Simulation summary

compound  case  functional  min. d(Au–Au), intracluster [angstrom]  d_min(W_surf) [angstrom]  net Bader charge of the cluster [e]  net Hirshfeld spin moment of the cluster [Bohr magnetons]  cluster adhesion energy referenced to the unrelaxed gas-phase cluster in its supported shape (positive means bound) [eV]
Au_2 adsorbed on the (2×1) O/W(110) surface with 0.50 ML O in triply coordinated sites  lowest-energy structure lying parallel to the surface  r2SCAN+rVV10  2.83  2.72  -0.65  0.0  5.15